SrCu3S3 (P63/m)
functional: r2SCAN meta-GGA
wavelength (dip in reflectance): 630 nm
reflectance (dip in reflectance): 10 %

AuAs2 (Pnnm)
functional: r2SCAN meta-GGA
wavelength (dip in reflectance): 620 nm
reflectance (dip in reflectance): 55 %

barium copper gallium germanide (Ba2Cu4GaGe3) (No. 115)
functional: r2SCAN meta-GGA
wavelength (dip in reflectance): 460 nm
reflectance (dip in reflectance): 31 %

Ti-Rh-Zn compound TiRhZn6 (No. 187)
functional: r2SCAN meta-GGA
wavelength (dip in reflectance): 490 nm
reflectance (dip in reflectance): 44 %